{"compound": "Bi2Fe4O9(111) surface", "space_group": "#55", "method": "r2SCAN", "surface energy per unit area [J/m2]": 0.97}
{"compound": "LiNiPd2(111) surface", "space_group": "#123", "method": "PBEsol", "surface energy per unit area [J/m2]": 1.60}
{"compound": "Cs2XeF6(210) surface", "space_group": "#64", "method": "r2SCAN", "remark": "perhaps lowered by a distortion", "surface energy per unit area [J/m2]": 0.12}
{"compound": "ScW2Re2C4(0001) surface", "space_group": "#164", "method": "r2SCAN", "surface energy per unit area [J/m2]": 3.53}
{"compound": "Hf2Ta2HgSi(111) surface", "space_group": "#22", "method": "r2SCAN", "surface energy per unit area [J/m2]": 1.98}
{"compound": "Sr3C4Te(001) surface", "space_group": "#71", "method": "r2SCAN", "surface energy per unit area [J/m2]": 0.42}
{"compound": "AsCl5(110) surface", "space_group": "#129", "method": "r2SCAN+rVV10", "remark": "perhaps lowered by a distortion", "surface energy per unit area [J/m2]": 0.15}
{"compound": "Ni3Pd11Sb2(101) surface", "space_group": "#59", "method": "r2SCAN", "surface energy per unit area [J/m2]": 1.54}
{"compound": "BaIn2Ge6As2(10-11) surface", "space_group": "#166", "method": "r2SCAN", "surface energy per unit area [J/m2]": 0.76}
{"compound": "ZrNb2N2", "space_group": "P63/mmc", "system": "(10-10) surface", "method": "r2SCAN", "surface energy per unit area [J/m2]": 2.08}
{"compound": "Cs2Se2O7(101) surface", "space_group": "#4", "method": "r2SCAN", "remark": "perhaps lowered by a distortion", "surface energy per unit area [J/m2]": 0.15}
{"compound": "CrMnAlC(101) surface", "space_group": "#51", "method": "r2SCAN", "surface energy per unit area [J/m2]": 1.98}
{"compound": "Cr2Ga(01-11) surface", "space_group": "#164", "method": "r2SCAN+rVV10", "surface energy per unit area [J/m2]": 1.78}
{"compound": "NaBa2B17C(010) surface", "space_group": "#8", "method": "r2SCAN", "surface energy per unit area [J/m2]": 2.88}
{"compound": "FeNi6B3", "space_group": "P63mc", "system": "(10-11) surface", "method": "PBEsol", "surface energy per unit area [J/m2]": 2.65}
{"compound": "B6Se(10-11) surface", "space_group": "#166", "method": "r2SCAN", "surface energy per unit area [J/m2]": 1.55}
{"compound": "TlZn2AuO4(10-14) surface", "space_group": "#166", "method": "r2SCAN", "surface energy per unit area [J/m2]": 0.75}
{"compound": "V2NiCuSi2(111) surface", "space_group": "#31", "method": "r2SCAN", "surface energy per unit area [J/m2]": 2.31}
{"compound": "S(100) surface", "space_group": "#142", "method": "r2SCAN+D4", "surface energy per unit area [J/m2]": 0.10}
{"compound": "B3AsP2(010) surface", "space_group": "#44", "method": "r2SCAN+rVV10", "surface energy per unit area [J/m2]": 2.10}
{"compound": "Li2Mn2GaTe5(032) surface", "space_group": "#1", "method": "r2SCAN", "surface energy per unit area [J/m2]": 0.35}
{"compound": "La3Mg4Sb5O21(001) surface", "space_group": "#5", "method": "r2SCAN", "surface energy per unit area [J/m2]": 2.03}
{"compound": "LiSi2O3N", "space_group": "Pc", "system": "(101) surface", "method": "r2SCAN", "remark": "may be polar", "surface energy per unit area [J/m2]": 1.54}
{"compound": "CsAgI2(111) surface", "space_group": "#15", "method": "r2SCAN", "surface energy per unit area [J/m2]": 0.10}
{"compound": "MnFeCo", "space_group": "Cmcm", "system": "(001) surface", "method": "r2SCAN", "surface energy per unit area [J/m2]": 2.18}
{"compound": "Ti4Ni3Sn4(310) surface", "space_group": "#215", "system": "no spin", "method": "r2SCAN", "surface energy per unit area [J/m2]": 1.69}
{"compound": "CeCoB4", "space_group": "Cmmm", "system": "(111) surface", "method": "r2SCAN", "surface energy per unit area [J/m2]": 1.97}
{"compound": "WRe2C2(10-15) surface", "space_group": "#194", "method": "r2SCAN", "surface energy per unit area [J/m2]": 3.97}
{"compound": "NaFe4N4", "space_group": "P-3m1", "system": "(0001) surface", "method": "r2SCAN", "surface energy per unit area [J/m2]": 0.94}
{"compound": "Si3N4", "space_group": "Pmn21", "system": "(110) surface", "method": "r2SCAN", "surface energy per unit area [J/m2]": 2.37, "expt.": "Si3N4 (phase not stated): mean surface energy 1.8 J/m² (clean powder)"}
{"compound": "Nb4V3Mn11", "space_group": "P-3m1", "system": "(01-11) surface", "method": "r2SCAN", "surface energy per unit area [J/m2]": 2.23}
{"compound": "V3Tc4Mn(100) surface", "space_group": "#229", "method": "r2SCAN+rVV10", "surface energy per unit area [J/m2]": 3.42}